First-principles data

Within r²SCAN+rVV10 with HSE06 band edges, S-site Cl (Cl_S) in orthorhombic AuAsS (Pca2_1) is found to have a zero-phonon energy for hole capture at a centre of charge 0 of 0.52 eV, a Franck–Condon relaxation energy on hole trapping by the 0 charge state of 0.40 eV, an average phonon energy for hole capture in charge state 0 of 11 meV, a Huang–Rhys factor S (lower bound, hole capture, q = 0) of 35.0 and a classical energy barrier for hole capture by multiphonon emission at charge 0 of 0.01 eV.
Within DFT-r2SCAN, Mg-site B complexed with O-site F (B_Mg–F_O) in rock-salt MgO (remark: B_Mg–F_O(-2) can rearrange into a lower defect; B_Mg–F_O can rearrange into a lower defect; at or just beyond a band edge in HSE06) is found to have a double acceptor level (-2/-1) above Ev of 5.82 eV.
Within r²SCAN+rVV10, the (010) monoclinic Ge5Te6 surface (C2/m) (terminated by a half-occupied layer of GeTe2, with Ge beneath) is found to have a work function of 4.90 eV.
Within DFT-HSE06, Dy on Mg's site in brannerite-type MgV2O6 (C2/m) (remark: 4f levels left out) is found to have a donor level (0/+1) above Ev of 2.97 eV and a donor level (0/+1) below Ec of 1.19 eV.